Simulation summary

When CrBr3 (R-3) is measured, the formation enthalpy is -432.6 kJ/mol (298.15 K). When rhombohedral CrBr₃ is calculated with r2SCAN, the ΔE_f is -1.09 eV per atom.
We ran PBE on gamma-Sn₃N₄ and found that its ΔE_f is 0.25 eV per atom.
Experiment gives GaF3 (R-3c) a formation enthalpy of -1163 kJ/mol (298 K). We ran HSE06+D3 on α-GaF₃ and found that its ΔE_f is -2.79 eV per atom.
We ran RPBE on BaSm2Ti4O12 (space group Pm) and found that its ΔE_f is -3.02 eV per atom.
When zircon-type YAsO₄ is calculated with BLYP, the ΔE_f is -2.42 eV per atom.
We ran BLYP on cubic CsSnCl₃ and found that its ΔE_f is -1.52 eV per atom.
When zircon-type ScPO₄ is calculated with r²SCAN0, the ΔE_f is -3.26 eV per atom.
When Tl2O (R-3m) is measured, the formation enthalpy is -41.9 kcal/mol (298 K). We ran HSE06+D3 on Tl₂O (space group R-3m) and found that its ΔE_f is -0.49 eV per atom.
We ran PBE+D3 on spinel Tm₂CdS₄ and found that its ΔE_f is -1.74 eV per atom.
When TiS2 (P-3m1) is measured, the formation enthalpy is -400.8 kJ/mol (298.15 K). When 1T-TiS2 (space group P-3m1) is calculated with LAK, the ΔE_f is -1.47 eV per atom.
We ran r2SCAN on awaruite (FeNi₃) and found that its ΔE_f is -0.13 eV per atom.
We ran vdW-DF-cx on zircon ErVO₄ and found that its ΔE_f is -3.15 eV per atom.
When β-KBiSe₂ is calculated with vdW-DF-cx, the ΔE_f is -0.81 eV per atom.
When orthorhombic PdGe is calculated with vdW-DF-cx, the ΔE_f is -0.49 eV per atom.
When Re2Al (space group I4/mmm) is calculated with LDA, the ΔE_f is -0.26 eV per atom.
Experimentally, UAl3 (Pm-3m) has a formation enthalpy of -114.3 kJ/mol. When UAl₃ (space group Pm-3m) is calculated with HSEsol, the ΔE_f is -0.40 eV per atom.